DFT results

r²SCAN+rVV10 run on polar orthorhombic (Pca21) HfO2 with Ce on 9.38% of the cation sites, stress-free, one quasi-random Hf29Ce3O64 cell finished: average transverse effective charge Z*T of Ce = 5.47 e, average transverse effective charge Z*T of Hf = 5.25 e, average transverse effective charge Z*T of O = -2.64 e
PBEsol on HSE06 geometries run on h-BN, boron–nitrogen divacancy (VB–VN), at the measured lattice, charge -1, spin 1/2, about C2v symmetry, nucleus: B with 3 N at 1.43 to 1.45 Å, 3.78 Å from the atom with the most spin, mean of 2 alike finished: a_iso(¹¹B) = 2.28 MHz, b(¹¹B) (A∥ = a + 2b) = 0.54 MHz, boron-11 quadrupole coupling constant (QCC) = 3.42 MHz, Voronoi spin population of the atom = 0.002 electrons
r2SCAN run on Mo interstitial in a-Ti42Si8N50, seeded in the largest open-volume sites and relaxed, site-averaged (remark: this method missed its lab check; a learned potential made the glass; other atoms move most in some hops; single hops understate the barrier to diffusion) finished: minimum single-hop barrier = 1.41 eV, saddle-point solution energy of the lowest-barrier hop vs. bulk Mo = 2.26 eV
PBEsol run on Zr5Sn3P (space group P63/mcm), r2SCAN structure finished: ρλ along the a axis at constant λ = 33.1 ×10⁻¹⁶ Ω m², ρ₀λ product along c (constant mean free path approximation) = 16.7 ×10⁻¹⁶ Ω m², product of bulk resistivity and electron mean free path ρ0λ (constant λ, conductivity averaged over directions) = 25.0 ×10⁻¹⁶ Ω m²